near-interfacial V_O in an amorphous ZrO2/Al2O3 bilayer, both layers amorphous, 5.2 Å into the amorphous Al2O3 from interface 1, total charge +2, reaction: H in the O vacancy + H on a nearby anion → the vacancy + H2
functional: DFT (r2SCAN)
remark: one path at one site in one model; not checked against measurements
Ea,fwd: 0.83 eV

O vacancy near the interface of HfO2/SiO2 on the (110) surface of Si, 0.5 Å into the amorphous SiO2 from interface 1, the upper (110) face of Si against SiO2, total charge 0, reaction: Si-Si + HF → Si-F + H-Si
functional: r2SCAN+rVV10
remark: one path at one site in one model; not checked against measurements
Ea,fwd: 0.22 eV
reverse activation energy: 2.53 eV
ΔE_rxn: -2.30 eV

O vacancy in the near-interface region of amorphous Al2O3 on a single MoS2 layer, 2.6 Å into the amorphous Al2O3 from interface 2, total charge +1, reaction: H in the O vacancy → the vacancy + H on a nearby anion
functional: r2SCAN+rVV10
remark: one path at one site in one model; not checked against measurements
Ea,fwd: 2.01 eV
reverse activation energy: 0.58 eV
ΔE_rxn: 1.43 eV

regular near-interface Si–Si bond in SiO2/Si0.5Ge0.5(001) (Si0.5Ge0.5 pseudomorphic to Si), 1.6 Å into the Si0.5Ge0.5 from interface 1, total charge 0, reaction: Si-Si + NH3 → Si-NH2 + H-Si
functional: HISS
remark: one path at one site in one model; the bonds that change differ from those named; an end point may not be fully relaxed; the start differs between HSE06 and r2SCAN; not checked against measurements
Ea,fwd: 2.79 eV
ΔE_rxn: 0.89 eV

a Ge dangling bond (backed by two O and one Ge) near the interface of GeO2 on Ge(001) (model 2), 1.1 Å into the amorphous GeO2 from interface 1, total charge 0, reaction: Ge• + NH3 → Ge-NH2 + H
functional: RPBE
remark: one path at one site in one model; the bonds that change differ from those named; the released atom ends up bonded, not free; a carrier stays in the bands, so the reacting atoms have another charge; not checked against measurements
Ea,fwd: 1.49 eV
reverse activation energy: 1.00 eV
ΔE_rxn: 0.48 eV

regular Si-O bond near the a-Y2O3/a-SiO2 interface, 0.7 Å into the amorphous SiO2 from interface 1, total charge 0, reaction: among the atoms of Si-O + a free H atom, a step that breaks Y-O, Y-O and Si-O and forms Y-O, Y-O, Y-O and O-H
functional: LC-ωPBE
remark: one path at one site in one model; a more direct path may be much lower; an end point may not be fully relaxed; may include a change elsewhere in the stack; not checked against measurements
Ea,fwd: 1.47 eV
reverse activation energy: 2.01 eV

near-interface Si dangling bond (back bonds: 2 N, 1 O) in Si4O5N2 on Si(001), 1.9 Å into the amorphous Si4O5N2 from interface 1, total charge 0, reaction: Si• + H2S → Si-SH + H
functional: HISS
remark: one path at one site in one model; not checked against measurements
Ea,fwd: 0.67 eV
reverse activation energy: 0.10 eV
ΔE_rxn: 0.58 eV

an O vacancy near the interface of SiO2 on the polar faces of GaN, 1.1 Å into the amorphous SiO2 from interface 2, the N face, (000-1), of GaN against SiO2, total charge 0, reaction: Si-Si + HF → Si-F + H-Si
functional: HISS
remark: one path at one site in one model; more than one step, with one saddle converged; not checked against measurements
Ea,fwd: 2.13 eV
reverse activation energy: 2.12 eV

O vacancy near the SiO2/Si0.75Ge0.25(110) interface, Si0.75Ge0.25 coherently strained to Si, 0.1 Å into the Si0.75Ge0.25 from interface 1, total charge 0, reaction: Si-Si + H2 → Si-H + H-Si
functional: DFT (r2SCAN)
remark: one path at one site in one model; not checked against measurements
Ea,fwd: 2.20 eV
reverse activation energy: 2.42 eV
ΔE_rxn: -0.22 eV

near-interface O vacancy in SiO2/Si(001), 0.0 Å into the Si from interface 1, total charge 0, reaction: among the atoms of Si-Si + HCl, a step that breaks Si-Si and Cl-H and forms Si-H, Si-H and Si-Cl
functional: hybrid DFT (HSE06)
remark: one path at one site in one model; a more direct path may be much lower; not checked against measurements
Ea,fwd: 1.18 eV
reverse activation energy: 0.55 eV

As dangling bond bonded to three Ga in the HfO2/GaAs(110) interfacial region, 1.2 Å into the GaAs from interface 2, the lower (110) face of GaAs against HfO2, total charge 0, reaction: As-H → bare As + H in a nearby bond
functional: hybrid DFT (HSE06)
remark: one path at one site in one model; the bonds that change differ from those named; not checked against measurements
Ea,fwd: 1.44 eV
reverse activation energy: 1.45 eV
ΔE_rxn: -0.01 eV

threefold-coordinated As with a dangling bond (bonded to one Al, one Ga and one In) near the interface of Al2O3 on As-terminated (001) In0.5Ga0.5As, 1.1 Å into the In0.5Ga0.5As from interface 1, the upper As-terminated (001) face of In0.5Ga0.5As against Al2O3, total charge 0, reaction: As-H + H′2 → As-H′ + HH′
functional: r2SCAN+rVV10
remark: one path at one site in one model; an end point may not be fully relaxed; more than one step, with one saddle converged; not checked against measurements
Ea,fwd: 0.71 eV

a regular Hf-O bond near the interface of amorphous HfO2 on monolayer MoS2, 2.1 Å into the amorphous HfO2 from interface 1, total charge 0, reaction: Hf-O + HF → Hf-F + H-O
functional: HISS
remark: one path at one site in one model; the start was held apart, and is no minimum; a doubtful saddle; no saddle lies above both ends; not checked against measurements
Ea,fwd: 0.00 eV

V_O near the interfaces of SiO2 on the two polar faces of 4H-SiC, 2.6 Å into the amorphous SiO2 from interface 2, the C face, (000-1), of 4H-SiC against SiO2, total charge 0, reaction: Si-Si + H2 → Si-H + H-Si
functional: DFT (r2SCAN)
remark: one path at one site in one model; not checked against measurements
Ea,fwd: 2.02 eV
reverse activation energy: 3.32 eV
ΔE_rxn: -1.31 eV

a regular Si-O bond near the interface of orthorhombic Hf0.5Zr0.5O2(100) on amorphous SiO2, 0.6 Å into the amorphous SiO2 from interface 1, total charge 0, reaction: among the atoms of Si-O + NH3, a step that breaks Hf-O, Hf-O and N-H and forms Hf-O and O-H
functional: DFT (r2SCAN)
remark: one path at one site in one model; a more direct path may be much lower; not checked against measurements
Ea,fwd: 2.72 eV
reverse activation energy: 0.24 eV

a regular Hf-O bond near the interface of monoclinic HfO2(001) on amorphous SiO2, 0.1 Å into the monoclinic HfO2 from interface 2, total charge 0, reaction: among the atoms of Hf-O + H2, a step that breaks Si-O and H-H and forms Si-H, Si-O and O-H
functional: HISS
remark: one path at one site in one model; a more direct path may be much lower; not checked against measurements
Ea,fwd: 2.28 eV
reverse activation energy: 0.94 eV